The (010) facet of V3YO9 [P2_1/m] was studied in r2SCAN meta-GGA (remark: perhaps lowered by a distortion), where its surface energy σ equals 0.6 J/m^2. The (111) facet of Ta2BC [Cmcm] was studied in r2SCAN meta-GGA, where its surface energy σ equals 2.3 J/m^2. The (10-1) facet of GaPr3Te2 [C2/m] was studied in r²SCAN+rVV10, where its surface energy σ equals 0.7 J/m^2. Within r²SCAN+rVV10, the (11-1) facet of ScBiO4 [P2/c] is found to have a surface energy σ of 1.4 J/m^2. The (321) facet of AlHf4P [I422] was studied in r2SCAN meta-GGA, where its surface energy σ equals 2.3 J/m^2. The (001) facet of Nb2Cu3O8 [P-1] was studied in r2SCAN meta-GGA, where its surface energy σ equals 0.8 J/m^2. Within r2SCAN meta-GGA, the (131) facet of Sc2YS4 [Cmcm] is found to have a surface energy σ of 0.8 J/m^2. The (10-11) facet of Rb3TeSe2 [P-62m] was studied in r²SCAN+rVV10 (remark: may be polar), where its surface energy σ equals 0.3 J/m^2. The (11-1) facet of GePo2O6 [P2_1/c] was studied in r2SCAN meta-GGA, where its surface energy σ equals 0.7 J/m^2. Within r2SCAN meta-GGA, the (110) surface of L10 FePd [P4/mmm] is found to have a surface energy σ of 1.9 J/m^2. Within r2SCAN meta-GGA, the (010) facet of Ti3SiO [Cmcm] is found to have a surface energy σ of 2.0 J/m^2. Within r2SCAN meta-GGA, the (100) facet of AlFeNb6 [Pm-3] is found to have a surface energy σ of 2.5 J/m^2.